r²SCAN+D4 gives a neutral Cu interstitial in SrAuAs (space group P63/mmc) (24-atom cell, from the pure elements) a defect formation enthalpy ΔHf of 2.30 eV.

r²SCAN+D3(BJ) gives Nb4S7Te (space group #156) a density of states within about 0.4 eV of the Fermi energy of 0.520 states/eV per atom and a ΔE_mix vs. P-3m1 NbTe2 and P-3m1 NbS2 of 8.210 meV/atom.

HSE06 predicts that the (110) surface of WIr2Al (space group P4/mmm) (8.0 Å film) has a density of states within about 0.2 eV of the Fermi energy of 0.464 states/eV per atom.

EV93 gives the (100) surface of Pb4SSe4Sn (space group #87) (slab thickness = 9.5 Å) a CBM depth below vacuum of 2.92 eV.

TM gives Te substituting for Se (site 1 of 3) in Nb2W2S5Se3 (space group Pm) (1 in 6) (remark: doubtful: it includes the strain energy of another functional's geometry) a substitution energy E_sub of 0.82 eV.

HSE06 predicts that Y2RhZn6 (space group P-3m1) has a density of states within about 0.2 eV of the Fermi energy of 0.486 states/eV per atom.

GGA-PBEsol gives BiAs3 (space group R-3m) a unit-cell edge length a of 7.999 angstrom and a unit-cell parameter c of 10.97 angstrom.

HSE06 predicts that the (001) surface of NiPt3Ta (space group #15) (slab thickness = 8.9 Å) (remark: doubtful: it includes the strain energy of another functional's geometry) has a surface energy per unit area of 2.17 J m⁻².

r²SCAN predicts that BaCu4Pb3Te8 (space group #107) has a D_calc of 7.064 g cm⁻³, an average nearest-neighbour interatomic distance of 2.755 angstrom, a unit-cell edge length a of 6.803 angstrom, a unit-cell parameter c of 20.66 angstrom, a mean separation ⟨d⟩ between barium and its 14 closest neighbors of 3.716 angstrom and a mean separation ⟨d⟩ between lead and its 14 closest neighbors of 3.952 angstrom.

HSE06+D3(BJ) predicts that a neutral Zr vacancy (next to 2 S and 4 Se) in ZrSSe (space group P2/m) (24-atom cell, from the pure elements) (remark: doubtful: it includes the strain energy of another functional's geometry) has a defect formation enthalpy ΔHf of 7.64 eV.

GGA-PBEsol predicts that Se substituting for S in La8P3NS3 (space group R-3m) (1 in 6) has a density of states within about 0.4 eV of the Fermi energy of 0.614 states/eV per atom.

PBEsol+D3(BJ) gives the (001) surface of CaMgS2 (space group Cmcm) (13.7 Å film) a valence band maximum below the vacuum level of 5.15 eV.

HSE06 gives Ge2Bi2S5 (space group P-3m1) a theoretical lowest direct band-gap energy E_dir of 1.024 eV and a hole effective mass (harmonic mean over directions) of 0.372 m_e.

LDA predicts that B2 AlNi has a density of states within about 0.4 eV of the Fermi energy of 0.416 states/eV per atom.

r²SCAN gives the (100) surface of Nb8Ni (space group #139) (slab thickness = 14.3 Å) a surface energy per unit area of 2.64 J m⁻².

optB88-vdW gives BrPoRh (space group #12) an incompressibility of 33 GPa.